Calculated properties

Within r²SCAN on HSE06 geometries, C on O's site next to Mg on Al's site in alpha-Al2O3 (R-3c) (charge 0, spin 1/2, about C1 symmetry, nucleus: Al with 6 O at 1.83 to 1.98 Å, 2.88 Å from the atom with the most spin) (remark: the isotropic part lacks core polarization) is found to have an isotropic ²⁷Al hyperfine coupling a of 19.9 MHz and an axial ²⁷Al hyperfine coupling b (A∥ = a + 2b) of 1.70 MHz. Within r²SCAN on HSE06 geometries, Ge on Al's site next to Zr on Al's site in wurtzite AlN (P63mc) (charge +1, spin 1/2, about Cs symmetry, nucleus: Al with 4 N at 1.87 to 1.93 Å, 3.0 Å from the atom with the most spin) (remark: this charge is never the stable one; the isotropic part lacks core polarization) is found to have an isotropic ²⁷Al hyperfine coupling a of 18.5 MHz and an axial ²⁷Al hyperfine coupling b (A∥ = a + 2b) of 0.39 MHz.